Calculations on Na3ScPu2Se6 (sodium scandium plutonium selenide) (C2/m, monoclinic) with r2SCAN+rVV10 yield a V_zz(Sc) of -0.192 ×10²¹ V/m², an electric field gradient asymmetry η at the scandium nucleus of 0.40, a magnitude of the Sc quadrupole coupling constant of 1.02 MHz and a highest ν_NQR(Sc) of 0.215 MHz. Calculations on intermetallic LaY2Co6 (P6/mmm, hexagonal) with r2SCAN yield a La 5d contribution to N(E_F) in states per eV per La atom of 0.20, a La 4f contribution to N(E_F) in states per eV per La atom of 0.031, an Y 4d contribution to N(E_F) in states per eV per Y atom of 0.16 and a Co 3d contribution to N(E_F) in states per eV per Co atom of 0.22. Calculations on Sr2BiGaS5 (strontium bismuth gallium sulfide) (Cmc21, orthorhombic) with r2SCAN+rVV10 yield a 3p-projected electron count per S site in the occupied bands of 5.0 and an occupied S 3p band center relative to the valence band maximum of -2.10 eV. With r2SCAN, we obtain for Mg2AlVO6 (magnesium aluminum vanadium oxide) (R3, rhombohedral) a valence-band hole effective mass within the ab plane of 1.8 mₑ and a hole eff. mass (c direction) of 6.5 mₑ. With r2SCAN, we obtain for Hf2ZrInB (hafnium zirconium indium boride) (P4/mmm, tetragonal) a stiffness coefficient c11 of 290 GPa, a stiffness coefficient c12 of 49.9 GPa, a stiffness coefficient c13 of 47.4 GPa, a stiffness coefficient c33 of 280 GPa, a stiffness coefficient c44 of 74.5 GPa and a stiffness coefficient c66 of 81.7 GPa. With r2SCAN, we obtain for Nb2VC2 (niobium vanadium carbide) (C2/m, monoclinic) a 4d-projected electron count per Nb site in the occupied bands of 4.0, a DOS-weighted average of E − E_F over occupied Nb 4d states of -3.55 eV, a 3d-projected electron count per V site in the occupied bands of 3.8, a DOS-weighted average of E − E_F over occupied V 3d states of -2.31 eV, a 2p-projected electron count per C site in the occupied bands of 3.2 and a DOS-weighted average of E − E_F over occupied C 2p states of -4.48 eV. With r2SCAN, we obtain for RbPtUS3 (rubidium platinum uranium sulfide) (Cmcm, orthorhombic) a heat of formation of -1.4 eV atom⁻¹. With r2SCAN, we obtain for Ca2Cu2Si (calcium copper silicide) (C2/c, monoclinic) a density of states at the Fermi level of 0.25 per eV per atom. Calculations on ScCoRhSi2 (scandium cobalt rhodium silicide) (I-4m2, tetragonal) with r2SCAN yield an incompressibility of 173 GPa. Calculations on intermetallic Ta2Nb3Mo2 (R-3m, rhombohedral) with r2SCAN yield an average QTAIM charge of Ta of 0.21 e, an average QTAIM charge of Nb of 0.32 e and an average QTAIM charge of Mo of -0.69 e. With r2SCAN, we obtain for SrPdGaSn (R3m) a closest Pd–Ga contact distance of 2.57 Å, a closest Pd–Sn contact distance of 2.78 Å and a closest Sr–Ga contact distance of 3.29 Å. Calculations on intermetallic SrPdAuIn2 (P4/nmm, tetragonal) with r2SCAN yield a 4d-projected electron count per Pd site in the occupied bands of 9.4, a DOS-weighted average of E − E_F over occupied Pd 4d states of -3.00 eV, a 5d-projected electron count per Au site in the occupied bands of 9.6, a DOS-weighted average of E − E_F over occupied Au 5d states of -4.85 eV, a 5s-projected electron count per In site in the occupied bands of 1.4 and a DOS-weighted average of E − E_F over occupied In 5s states of -5.60 eV.